DFT results

niobium copper carbide Nb₃Cu₃C in No. 227 / r²SCAN / field gradient Vzz (Nb): -14.3 ×10²¹ V/m² / field gradient's asymmetry (Nb): 0.07 / quadrupole coupling size (Nb): 111 MHz / highest NQR line (Nb): 18.5 MHz / field gradient Vzz (C): -0.06 ×10²¹ V/m² / field gradient's asymmetry (C): 0.00
intermetallic Li₆MgPb₂ in No. 164 / r²SCAN / field gradient Vzz (Mg): -0.11 ×10²¹ V/m² / field gradient's asymmetry (Mg): 0.00 / quadrupole coupling size (Mg): 0.532 MHz / highest NQR line (Mg): 0.160 MHz / field gradient Vzz (Pb): 9.65 ×10²¹ V/m² / field gradient's asymmetry (Pb): 0.00
C₉H₁₂N₂O₇S in No. 2 / r2SCAN+rVV10 / field gradient Vzz (S): 1.75 ×10²¹ V/m² / field gradient's asymmetry (S): 0.74 / quadrupole coupling size (S): 2.94 MHz / highest NQR line (S): 1.60 MHz
intermetallic LaPdSn₄ in No. 63 / r²SCAN / field gradient Vzz (La): 6.36 ×10²¹ V/m² / field gradient's asymmetry (La): 0.10 / quadrupole coupling size (La): 31.7 MHz / highest NQR line (La): 6.78 MHz / field gradient Vzz (Pd): 0.84 ×10²¹ V/m² / field gradient's asymmetry (Pd): 0.33
C₇H₄BClF₃KO in No. 14 / r2SCAN+rVV10 / field gradient Vzz (Cl): 34.6 ×10²¹ V/m² / field gradient's asymmetry (Cl): 0.14 / quadrupole coupling size (Cl): 68.3 MHz / highest NQR line (Cl): 34.3 MHz
Mg2(BO3)F in Pnma / r²SCAN / field gradient Vzz (B): 2.90 ×10²¹ V/m² / field gradient's asymmetry (B): 0.18 / quadrupole coupling size (B): 2.84 MHz / highest NQR line (B): 1.43 MHz / field gradient Vzz (F): 0.56 ×10²¹ V/m² / field gradient's asymmetry (F): 0.27
Y₈Ge₅Se in No. 82 / r²SCAN / field gradient Vzz (Se): 6.83 ×10²¹ V/m² / field gradient's asymmetry (Se): 0.00
BaMgBe₂(BO₃)₂F₂ in No. 165 / r²SCAN / field gradient Vzz (Ba): 8.04 ×10²¹ V/m² / field gradient's asymmetry (Ba): 0.00 / quadrupole coupling size (Ba): 45.9 MHz / highest NQR line (Ba): 23.0 MHz / field gradient Vzz (Mg): -0.85 ×10²¹ V/m² / field gradient's asymmetry (Mg): 0.00
hafnium rhodium palladium boride Hf₂Rh₄Pd₂B in No. 139 / r²SCAN / field gradient Vzz (Hf): -3.10 ×10²¹ V/m² / field gradient's asymmetry (Hf): 0.00 / quadrupole coupling size (Hf): 252 MHz / highest NQR line (Hf): 54.0 MHz / field gradient Vzz (Pd): -3.58 ×10²¹ V/m² / field gradient's asymmetry (Pd): 0.00
Cs₂TiO₂S in No. 63 / r²SCAN / field gradient Vzz (S): -3.02 ×10²¹ V/m² / field gradient's asymmetry (S): 0.96 / quadrupole coupling size (S): 5.07 MHz / highest NQR line (S): 2.90 MHz
MgCoRh2 in P4/mmm / r²SCAN / field gradient Vzz (Mg): -0.06 ×10²¹ V/m² / field gradient's asymmetry (Mg): 0.00 / quadrupole coupling size (Mg): 0.272 MHz / highest NQR line (Mg): 0.082 MHz / field gradient Vzz (Co): -2.53 ×10²¹ V/m² / field gradient's asymmetry (Co): 0.00
Tl2V8O21 in C2/m / r²SCAN / field gradient Vzz (Tl): 5.57 ×10²¹ V/m² / field gradient's asymmetry (Tl): 0.80